Computed values

At the DFT-r2SCAN level, Ag3SiTe4 (I-42m) (same cell size and shape as Cu3SiTe4) shows an electronic DOS in a window of about ±0.2 eV centered on the Fermi energy of 0.472 states/eV per atom.
At the DFT-r2SCAN level, Cu2Al3 (P-3m1) shows a calculated E_g of 0.00 eV.